First-principles data

compound; symmetry; method; average volume per atom [Å³ per atom]
CdZnSSe; Cm; SevenNet-l3i5 (machine-learned potential); 25.0
Zn₄Se₃S; Pm3̄m; GGA-PBE; 18.7